First-principles data

When the gas-phase ligand exchange MoO2I2 + SiH2Cl2 → MoH(O)2I + SiHCl2I is calculated with transition-state theory with Eckart tunneling on PW6B95-D3(BJ)//ωB97X-D3(BJ) (remark: not checked against measurements), the log10 rate constant (cm3 molecule-1 s-1, 100 °C, high-P limit) is -29.7, the log10 rate constant (cm3 molecule-1 s-1, 200 °C, high-P limit) is -26.7, the log10 rate constant (cm3 molecule-1 s-1, 300 °C, high-P limit) is -24.7 and the log10 rate constant (cm3 molecule-1 s-1, 400 °C, high-P limit) is -23.3. When a substitutional manganese impurity at the silicon site (Mn(Si)) in zinc-blende GeSi (ordered model, neutral, 3 unpaired electrons, 1e20 defects/cm³) is calculated with r2SCAN + T-matrix and Boltzmann transport (remark: this method missed its lab check; leaves out scattering by the defect's spin or reorientation; rough, as its electronic state depends on the k-points; the real, disordered material conducts heat much less well; sensitive to a small gap between the defect's levels), the lattice thermal conductivity at 300 K with defect scattering from the mass difference only is 109 W/m·K and the κ_lat at 300 K with the defect modeled as a pure force-constant perturbation is 29.3 W/m·K. We ran transition-state theory on r2SCAN+rVV10 on the reaction NH2* + aniline → NHPh* + NH3 on AlN(0001), with NH2 on three in four of the top Al atoms and NH3 on the rest (1.00 nm² cell, gas at 10 Pa) (remark: this method missed its lab check on sticking probabilities; a higher saddle may lie on the way; other bonds change too; the polar slab has an unscreened field; the saddle may be that of another motion) and found that its lg(r_net / s⁻¹) per site, competing pathways excluded, T = 150 °C is -16.5, its lg(r_net / s⁻¹) per site, competing pathways excluded, T = 250 °C is -13.4, its lg(r_net / s⁻¹) per site, competing pathways excluded, T = 350 °C is -11.3 and its lg(r_net / s⁻¹) per site, competing pathways excluded, T = 450 °C is -9.8. We ran ωB97M-V//r2SCAN+rVV10 on clean monoclinic HfO2(-111) substrate after N2 adsorption (coverage 0.76 per nm², intact) and found that its adsorption energy (negative if bound) is -0.37 eV. When a substitutional rhodium impurity at the gallium site (Rh(Ga)) in InGaZnO4 (indium gallium zinc oxide) (space group P2/m, No. 10) (with its cations ordered, in its lowest form at each charge) is calculated with r2SCAN meta-GGA (remark: the supercell may bias an open shell's anisotropy; not checked against measurements), the sensitivity of the defect formation energy to biaxial tensile strain in the (001) plane, charge state +1, electron chemical potential at the VBM is -7 meV/% and the first derivative of the defect formation energy with respect to tensile strain, [100] uniaxial stress, q = +1, Fermi level pinned at the top of the valence band is 24 meV/%. When a single Ir adatom on Ir(111) with Ru in a quarter of its top layer is calculated with RPBE (remark: not checked against measurements; the added element's arrangement is assumed), the hopping diffusion barrier E_hop along the lowest-barrier direction is 0.412 eV. We ran HSE06-D3(BJ)//r2SCAN+rVV10 on the reaction OH* + tBuCOOH → O2CtBu* + H2O (tBuCOOH = pivalic acid) on methylated a-SiO2 representing SiOCH, with surface densities of 2.8 nm⁻² for Si-CH3 and 1.4 nm⁻² for OH (1.45 nm² cell) (remark: not checked against measurements; one patch of a glass that a learned potential made; the slab may have a lower form) and found that its reaction energy to the adsorbed products, relative to the separated reactants is -0.21 eV, its overall reaction energy, separated reactants to separated products is -0.11 eV and its energy cost of desorbing the volatile by-product is 0.10 eV. When the reaction RuCl4(g) + 2/3 B2H6(g) → Ru(s) + 4/3 BCl3(g) + 2 H2(g) is calculated with ωB97M(2) with measured sublimation enthalpies (remark: the same calculation in ωB97M-V missed its lab check), the ΔH_r at 298 K is -4.51 eV.